crystal  system  theory  remark  isotropic ⁴⁵Sc hyperfine coupling a [MHz]  axial ⁴⁵Sc hyperfine coupling b (A∥ = a + 2b) [MHz]
monoclinic hafnium dioxide  Sc–Si defect pair (Sc_Hf–Si_Hf), charge 0, spin 1/2, about C1 symmetry, nucleus: Sc with 6 O at 2.05 to 2.27 Å, part of the defect, 3.04 Å from the atom with the most spin  HSE  transition-metal guests' couplings missed their lab check; a lower, rearranged state exists  0.36  0.79